Calculated properties

r2SCAN run on vanadium (V) (Im-3m), (111) facet, d_slab = 7.7 Å finished: specific surface energy = 2.9 J/m2 [experiment: V (bcc, Im-3m): mean surface energy 2.5 J/m²]
r2SCAN run on Mo4AlS8 (I-4m2), (001) facet, d_slab = 9.7 Å finished: specific surface energy = 0.5 J/m2
PBEsol run on Mn2Fe5Co (R3m), (11-20) facet, d_slab = 6.0 Å (remark: doubtful) finished: specific surface energy = 3.3 J/m2
r2SCAN run on Y4CTe2 (C2/m), (110) facet, d_slab = 10.9 Å finished: specific surface energy = 1.0 J/m2
PBEsol run on CuSbSe (Pnma), (010) facet, d_slab = 4.1 Å finished: specific surface energy = 0.4 J/m2
HSEsol run on SrLa4Se5 (I4/mmm), (110) facet, d_slab = 9.1 Å (remark: doubtful: it includes the strain energy of another functional's geometry) finished: specific surface energy = 0.5 J/m2
r2SCAN run on Ni3Sn (Pmmn), (001) surface, 13.5 Å film finished: specific surface energy = 1.4 J/m2
HSE06 run on Hf4RuZn3 (P4/mmm), (110) facet, d_slab = 11.5 Å (remark: doubtful: it includes the strain energy of another functional's geometry) finished: specific surface energy = 1.9 J/m2
r2SCAN run on SrCuRhSb2 (P4/nmm), (100) facet, d_slab = 6.8 Å finished: specific surface energy = 0.8 J/m2
HSE06 run on CaY4Pt5 (P4/mmm), (101) facet, d_slab = 6.8 Å (remark: doubtful: it includes the strain energy of another functional's geometry) finished: specific surface energy = 1.4 J/m2
MACE-MPA-0 (machine-learned potential) run on Ta4CoSi (I422), (100) facet, d_slab = 6.1 Å finished: specific surface energy = 2.8 J/m2
LDA run on Hf5Ga (Cmmm), (010) facet, d_slab = 6.5 Å (remark: doubtful: it includes the strain energy of another functional's geometry) finished: specific surface energy = 2.2 J/m2
PBEsol run on BaCaFeN2 (C2/m), (010) surface, 9.9 Å film (remark: not the ground state) finished: specific surface energy = 0.7 J/m2
LDA run on V4Al3 (I4/mmm), (100) facet, d_slab = 7.8 Å (remark: doubtful: it includes the strain energy of another functional's geometry) finished: specific surface energy = 2.6 J/m2
LDA run on Tl3ClBr2 (Immm), (001) facet, d_slab = 13.7 Å (remark: doubtful: it includes the strain energy of another functional's geometry) finished: specific surface energy = 0.3 J/m2
MACE-MPA-0 (machine-learned potential) run on Ba4As2O (I4mm), (100) facet, d_slab = 10.1 Å finished: specific surface energy = 0.4 J/m2
r2SCAN run on Ga3NAsSb (Cm), (010) facet, d_slab = 7.6 Å finished: specific surface energy = 0.4 J/m2
HSE06 run on Cs2CaClI3 (Immm), (010) surface, 9.1 Å film finished: specific surface energy = 0.1 J/m2
r²SCAN+SOC run on Sr3BiS4 (I4/mmm), (100) facet, d_slab = 9.0 Å (remark: doubtful: it includes the strain energy of another functional's geometry) finished: specific surface energy = 0.4 J/m2
HSE12 run on Ti5Ru4Rh (P4/mmm), (110) surface, 8.6 Å film (remark: doubtful: it includes the strain energy of another functional's geometry) finished: specific surface energy = 2.8 J/m2
r2SCAN run on LaAgZn2 (Pnma), (001) surface, 15.3 Å film finished: specific surface energy = 0.9 J/m2
MEAM (force field) run on Pt5Ni4 (C2/m), (100) facet, d_slab = 8.0 Å finished: specific surface energy = 1.9 J/m2
HSE06 run on Mn3Ga (P63/mmc), (10-10) surface, 8.8 Å film (remark: not the ground state; doubtful: it includes the strain energy of another functional's geometry) finished: specific surface energy = 0.8 J/m2
r2SCAN run on SnGe4S2Se3 (R3m), (11-20) surface, 3.9 Å film (remark: doubtful: it includes the strain energy of another functional's geometry) finished: specific surface energy = 0.1 J/m2